Calculated properties

With r2SCAN, we obtain for ScMgRu<sub>4</sub>Ga<sub>2</sub> [P4/mmm, #123] an imaginary dielectric function ε<sub>2</sub> (interband only) at 3 eV of 11 and an imaginary dielectric function ε<sub>2</sub> (interband only) at 5 eV of 8.4.

Calculations on Ca2LaAg3 [Cmmm] with r2SCAN yield an imaginary dielectric function ε<sub>2</sub> (interband only) at 0.5 eV of 79, an imaginary dielectric function ε<sub>2</sub> (interband only) at 0.75 eV of 36, an imaginary dielectric function ε<sub>2</sub> (interband only) at 1 eV of 19, an imaginary dielectric function ε<sub>2</sub> (interband only) at 1.25 eV of 11, an imaginary dielectric function ε<sub>2</sub> (interband only) at 1.5 eV of 7.0 and an imaginary dielectric function ε<sub>2</sub> (interband only) at 2 eV of 7.3.

Calculations on RbSrInCl<sub>6</sub> [P-31c, #163] with r2SCAN+rVV10 yield an energy separation ΔE to the next valence band of 0.00 eV.

Calculations on TiTaFe<sub>2</sub> [P4/mmm, #123] with r2SCAN yield a DOS at the Fermi level (SOC included) of 0.56 per eV per atom and a SOC-corrected cohesive energy of 5.49 eV atom⁻¹.

Calculations on Y2CuSn2 [C2/m] with r2SCAN yield a logarithmic derivative of the magnetic moment with respect to volume of -0.04 and a bulk modulus of 76.9 GPa.

With r2SCAN+U, we obtain for NaMnInF<sub>6</sub> [P4<sub>2</sub>nm, #102] a mean Bader charge on sodium atoms of 0.91 e, a mean Bader charge on manganese atoms of 1.67 e, a mean Bader charge on indium atoms of 2.20 e and a mean Bader charge on fluorine atoms of -0.80 e.

With r2SCAN, we obtain for Sc<sub>2</sub>RhB<sub>6</sub> [Pbam, #55] an imaginary dielectric function ε<sub>2</sub> (interband only) at 0.5 eV of 52, an imaginary dielectric function ε<sub>2</sub> (interband only) at 0.75 eV of 34, an imaginary dielectric function ε<sub>2</sub> (interband only) at 1 eV of 19, an imaginary dielectric function ε<sub>2</sub> (interband only) at 1.25 eV of 13, an imaginary dielectric function ε<sub>2</sub> (interband only) at 1.5 eV of 12 and an imaginary dielectric function ε<sub>2</sub> (interband only) at 2 eV of 17.

With r2SCAN, we obtain for Ba2CaCu2ZnO6 [P4/mmm] a V/N of 15.5 A^3/atom.

With r2SCAN, we obtain for Y<sub>8</sub>PtSe<sub>4</sub>S<sub>3</sub> [R-3m, #166] an E<sub>F</sub>-referenced center of mass of the occupied S 3p partial DOS of -5.43 eV.

With r2SCAN, we obtain for Ti6P2N [C2/m] a nearest-neighbour bond length d(Ti–N) of 2.06 Å and a nearest-neighbour bond length d(Ti–P) of 2.48 Å.

With r2SCAN, we obtain for Pd<sub>6</sub>Cu<sub>2</sub>Zn [Fmmm, #69] an absorption cross section per particle volume (C<sub>abs</sub>/V) for a small sphere immersed in water, 400 to 700 nm of 21 μm²/μm³ and an absorption cross section per particle volume (C<sub>abs</sub>/V) for a small sphere immersed in water, 700 to 1350 nm of 4.4 μm²/μm³.

With r2SCAN, we obtain for PrLaLi2O2Te2 [P4mm, No. 99] a heat of formation of -2.46 eV atom⁻¹.